Within DFT (PBEsol), WC-type MoN (P-6m2) (-1.5% biaxial strain in the (0001) plane) is found to have a lattice strain Δd/d0 of the (0001) planes of 0.975 %. orthorhombic titanium vanadium oxide (TiVO4) (Pmc21, no. 26) was studied in DFT (PBE), where its net magnetization equals 0.2 μB per atom. orthorhombic iron cobalt boride (Fe5CoB6) (Amm2, no. 38) ((100)-plane biaxial strain: +1.2%) was studied in DFT (PBE) (remark: doubtful), where its strain energy Es equals 2.214 meV/atom. A 2D form of hafnium diselenide (HfSe2) (in the HfS2 lattice) was studied in DFT (PBE) (remark: doubtful: the gap is so narrow that the bands may be inverted), where its electron effective mass m* equals 0.27 mₑ. Within PET-OMat-S (machine-learned potential), TlSbTe2 (R-3m) is found to have a bulk elastic modulus of 28 GPa. Within MACE-MPA-0 (machine-learned potential), orthorhombic Al4P3N (Amm2, no. 38) is found to have a GH of 44.26 GPa, a Young's modulus (Voigt–Reuss–Hill average) of 115.4 GPa, an isotropic Poisson ratio (VRH) of 0.304, a Vickers hardness (empirical model) of 6.683 GPa, a longitudinal acoustic velocity (polycrystalline average) of 7.916 km s⁻¹ and an aggregate shear-wave velocity VS of 4.202 km s⁻¹. Within MACE-MPA-0 (machine-learned potential), rhombohedral magnesium indium gallium oxide (Mg3InGaO6) (R3m, no. 160) (-3% [0001] uniaxial strain) is found to have a strain energy Es of 5.448 meV/atom and a uniaxial stress (tension positive) of -4.637 GPa. Within HSE06 hybrid DFT, AlBiFe2O6 (R3) is found to have a calculated direct gap Eg,dir of 2.727 eV and a maximum local spin moment of 4.120 μB. Within DFT (PBEsol), tetragonal ordered Mg0.75Zn0.25O (P4/mmm, no. 123) (-4.5% [001] uniaxial strain) is found to have a volume of 9 A^3/atom. Within PET-MAD-S 1.6 (machine-learned potential), defect chalcopyrite mercury gallium selenide ((110)-plane biaxial strain: -2%) is found to have a volume of 25 A^3/atom. A 2D form of tungsten ditelluride (WTe2) (biaxially strained in plane by +1.5%) was studied in DFT-LDA, where its electron effective mass m* equals 0.29 mₑ. monoclinic Cs2LiGaH4F2 (C2/m, no. 12) (+2% strain along [001], no Poisson relaxation) was studied in DFT (PBEsol), where its lowest zone-center optical phonon frequency (negative if imaginary) equals 47.24 cm^-1, its average high-frequency dielectric constant equals 3.170 and its directionally averaged long-wavelength refractive index equals 1.780. cubic ordered Si0.5Sn0.5 (F-43m, no. 216) (-1% [111] uniaxial strain) was studied in revPBE (remark: doubtful: the gap is so narrow that the bands may be inverted), where its electron effective mass m* equals 0.02 mₑ. tetragonal lead hafnium niobium oxide (Pb2HfNbO6) (P4/mmm, no. 123) ((110)-plane biaxial strain: +1.2%) was studied in PET-OMAD-S (machine-learned potential), where its strain energy Es equals 4.178 meV/atom and its average in-plane normal stress (+ tensile, − compressive) equals 4.037 GPa. Within PBE+U, Mg3GdNi8 (R3m) is found to have a maximum local spin moment of 6.920 μB. monoclinic ordered Mg0.5Hg1.5GeSe4 (C2, no. 5) (+1.6% (001) biaxial strain, out-of-plane dimension fixed) was studied in HSE06 hybrid DFT, where its calculated direct gap Eg,dir equals 1.264 eV. Within r²SCAN+rVV10, trigonal tin platinum selenide (SnPtSe4) (P-3m1, no. 164) (+1.5% [11-20] uniaxial strain) is found to have an electronic density of states near the Fermi level (within about 0.2 eV) of 0.127 states/eV per atom. orthorhombic Mn-Fe-Co-Ni compound MnFe2Co8Ni (Cmm2, no. 35) ((001)-plane biaxial strain: -3.6%) was studied in SevenNet-l3i5 (machine-learned potential), where its volume equals 11 A^3/atom. monoclinic Ge2SiN4 (P21/m, no. 11) (+1% [001] uniaxial strain) was studied in PBE0@PBE, where its calculated direct gap Eg,dir equals 4.863 eV. hexagonal MnTaSe2Te2 (P-6m2, no. 187) was studied in DFT-LDA (remark: not the ground state), where its net magnetization equals 0.4 μB per atom. cubic potassium hexachlorotungstate(IV) (K2WCl6) (Fm-3m, no. 225) ((001)-plane biaxial strain: +1%) was studied in SevenNet-0 (machine-learned potential), where its strain energy Es equals 0.256 meV/atom and its average in-plane normal stress (+ tensile, − compressive) equals 0.149 GPa. rhombohedral ordered Sc0.6In0.4N (R-3m, no. 166) ((0001)-plane biaxial strain: +2.4%) was studied in DFT (PBEsol), where its orientationally averaged effective hole mass (harmonic average) equals 0.577 mₑ and its average in-plane normal stress (+ tensile, − compressive) equals 9.860 GPa. Within DFT (PBEsol), hexagonal lutetium gallium oxide (LuGaO3) (P63/mmc, no. 194) (-3.6% strain along [1-100], no Poisson relaxation) (remark: without LO-TO splitting) is found to have a highest phonon wavenumber at q = 0 (without LO–TO splitting) of 726 cm^-1. WMoSe4 (P-6m2) (+2.4% biaxial strain in the (0001) plane) was studied in GFN1-xTB (tight binding), where its lowest zone-center optical phonon frequency (negative if imaginary) equals 17.43 cm^-1.